At the r²SCAN+rVV10//rev-vdW-DF2 level, the reaction CH3C(CH2)NC(CH3)N* → CH3C(CH2)N* + CH3CN* on Cu(111) (remark: not checked against measurements) shows a ΔE of reaction with adsorbates at infinite separation of 0.59 eV.
According to RPBE//r²SCAN+rVV10, the reaction AlMe3 → C3H8Al* + H* (by C-H scission, on the surface's metal atoms; AlMe3 = trimethylaluminium) on clean TiN(100) surface (1.16 nm² periodic slab model) (remark: not checked against measurements) has a reaction energy with the products still adsorbed, referenced to the separated reactants of 0.89 eV.
According to r²SCAN+rVV10, the reaction Si-H + NH3 → Si-NH2 + H2 of one molecule with one Si-H bond in amorphous SiC:H dielectric whose H atomic fraction is 42% (represented by Si40C44H60) (at one 1.49 Å bond picked as typical, with the attacked Si bonded to 1 H, 2 C and 1 Si, and the leaving H to 1 Si) (remark: this method missed its lab check on reaction energies; the glass is a bond-switching model) has a net reaction energy (zero at infinitely separated molecule and glass, byproduct evolved as free gas, exothermic negative) of -0.20 eV.
According to r²SCAN+rVV10//rev-vdW-DF2, splitting of SiH2OC(CH3)(CHC(CH3)(O))* on Ir(211) into co-product adsorbates acetylacetonate (acac*) and SiH2* (acac: acetylacetonate) (remark: not checked against measurements; a pose with a barely broken bond is lower) has a ΔE of reaction with adsorbates at infinite separation of -0.18 eV.
According to rev-vdW-DF2//r²SCAN+rVV10, the etch step *AlF + *F → AlF2(g) (the Al is an adatom, and takes F from the terrace) on RuAl(110) with 9.0 F per nm² on its terrace (1.00 nm² cell) (remark: not checked against measurements; its electronic state is in doubt; r2SCAN+rVV10's magnetism here may be an artefact) has an E_rxn to the adsorbed product state of -0.25 eV.
According to rev-vdW-DF2//r²SCAN+rVV10, the reaction Mg(C5H5)2(g) + NH2* → NH(MgC5H5)* + C5H6(g) (exchange with a surface group; the two bonds swap partners) at a surface Ga atom on H-terminated Al0.25Ga0.75N(0001) apart from the reaction site (θ_H = 0.75 ML, neighbouring Ga site occupied by H, cell area 1.04 nm²) (remark: not checked against measurements; one random arrangement of the alloy; the surface rearranged as it relaxed) has a reaction energy after desorption of the gaseous product, relative to the separated reactants of 0.13 eV, an E_rxn with the gaseous product still adsorbed, relative to the separated reactants of -0.33 eV and a desorption energy of the volatile product of 0.45 eV.
According to r²SCAN+rVV10, the reaction O-H* + Hf(NMe2)4 → O-Hf(NMe2)3* + HNMe2 (Hf(NMe2)4 = tetrakis(dimethylamido)hafnium) at a full inhibitor layer of acetylacetone (enol) (bound by Hacac + OH* → C5H7O2* + H2O; 3.3 per nm²) on amorphous HfO2 with 6.7 OH per 100 Å² of surface (1.19 nm² periodic slab model) (remark: not checked against measurements; a surface atom is drawn up, over an unknown barrier; one patch of a glass that a learned potential made) has a reaction energy with the products still adsorbed, referenced to the separated reactants of 0.39 eV and an overall energy change of reaction from isolated reactants to isolated products of 0.60 eV.
At the optB88-vdW//rev-vdW-DF2 level, the elementary step cyclo[CH(O)CH2CH2CHCHCH]* → 1,3-CHD* + O* over Ru(10-11) (chd: 1,3-cyclohexadiene) (remark: not checked against measurements) shows a ΔE of reaction with adsorbates at infinite separation of -0.85 eV.
According to RPBE//rev-vdW-DF2, the elementary step *Al(N(CH3)2)2F → *Al(N(CH3)2)F + *N(CH3)2 over the Al-terminated Al3Ta (110) facet (remark: this method puts whole depositions too far uphill) has a ΔE of reaction with adsorbates at infinite separation of 0.31 eV.
At the r²SCAN+rVV10//rev-vdW-DF2 level, H2(a) + F(a) → HF(a) + H(a) on Mo(321) (remark: not checked against measurements) shows a ΔE of reaction with adsorbates at infinite separation of 1.14 eV.
According to rev-vdW-DF2//r²SCAN+rVV10, the etch step (*Si)2Si(OH)2 + H2O(g) + H2O(g) → (*Si)Si(OH)3 + *SiH + H2O(g) (H2O breaking the Si-Si back bond, with a second H2O as the proton's relay; once the site has reacted with 1 H2O) on Si(111) with every top Si atom bearing a single H (in-plane supercell area: 1.15 nm2) (remark: not checked against measurements; other bonds change too) has a ΔE_r from isolated reactants to desorbed products of -0.63 eV, an energy change from the separated reactants to the products as adsorbed, desorption not included of -0.90 eV and an energy to desorb the gaseous product of 0.26 eV.
According to HSE06-D3(BJ)//r²SCAN+rVV10, the reaction Mo(cht)(CO)3 → Mo(cht)(CO)2* + CO (Mo(cht)(CO)3 = tricarbonyl(cycloheptatriene)molybdenum) at a full inhibitor layer of trimethoxy(propyl)silane (bound by Si(nPr)(OMe)3 + H* → SiC5H13O2* + CH4O; 2.8 per nm²), less one molecule per cell, on amorphous SiO2 with 4.1 OH per nm² (1.45 nm² cell) (remark: not checked against measurements; one patch of a glass that a learned potential made; the slab has a lower form) has a reaction energy with the products still adsorbed, referenced to the separated reactants of 0.40 eV and an overall energy change of reaction from isolated reactants to isolated products of 0.71 eV.
At the r²SCAN+rVV10//rev-vdW-DF2 level, CCHCH(O)CH2CC(ads) → CCCH2CH(O)CC(ads) + H(ads) on the W(110) surface (remark: not checked against measurements) shows a ΔE of reaction with adsorbates at infinite separation of -0.37 eV.
According to rev-vdW-DF2, the reaction Ir(CH3C(O)CHC(CH2)O)(acac)* → Ir(acac)* + CH3C(O)CHC(CH2)O* on Al/Ir-terminated IrAl(110) (acac: acetylacetonate) (remark: this method puts whole depositions too far uphill) has a ΔE of reaction with adsorbates at infinite separation of -0.12 eV.
At the r²SCAN+rVV10//rev-vdW-DF2 level, the reaction CHCHCHCHCH* → CHCHCCHCH* + H* on Al-terminated θ-CuAl2(001) (remark: not checked against measurements) shows a ΔE of reaction with adsorbates at infinite separation of 0.19 eV.
At the rev-vdW-DF2 level, dissociation of adsorbed cyclo[CH2CH2CH2CH2CH2CH] into cyclo[CH2CH2CH2CH2CHCH]* and H* on Co(0001) (remark: not checked against measurements) shows a ΔE of reaction with adsorbates at infinite separation of -0.42 eV.